Simulation summary

HSE06 on r2SCAN geometries run on low-density amorphous InGaZnO4 (4.75 g/cm³), Ga atom (bonded to 4 O; 2.45 Å from the defect) at interstitial H (charge +1; as a hydroxyl; nearest metals Ga at 2.4 Å, In at 2.7 Å, Ga at 3.3 Å, Zn at 3.5 Å and Ga at 3.7 Å) (remark: such values missed their lab check; a learned potential made the glass) finished: ⁷¹Ga NMR quadrupolar coupling parameter C_Q = 11.2 MHz